{"formula": "WTe2", "case": "2D sheet", "xc": "GGA-PBEsol", "work function [eV]": 4.47}
{"formula": "CoCrS2Br2", "case": "2D sheet", "xc": "GGA-PBEsol", "remark": "doubtful", "work function [eV]": 5.55}
{"formula": "NbMoS3Se", "case": "2D sheet, -1% equibiaxial in-plane strain", "xc": "LDA", "remark": "doubtful", "work function [eV]": 6.19}
{"formula": "WReS4", "case": "2D sheet", "xc": "GGA-PBEsol", "work function [eV]": 4.37}
{"formula": "NbSeTe", "case": "2D sheet, +1% equibiaxial in-plane strain", "xc": "GGA-PBEsol", "work function [eV]": 5.15}
{"formula": "ordered Sn0.5Ge0.5Sb2Te4", "case": "2D sheet", "xc": "PBEsol+D3(BJ)+SOC", "remark": "doubtful", "work function [eV]": 5.08}
{"formula": "Ge2WCrTe6", "case": "2D sheet, +4.8% equibiaxial in-plane strain", "xc": "GGA-PBEsol", "work function [eV]": 4.80}
{"formula": "TiSSe", "case": "2D sheet, using the MoSSe cell parameters", "xc": "GGA-PBEsol", "remark": "doubtful", "work function [eV]": 4.95}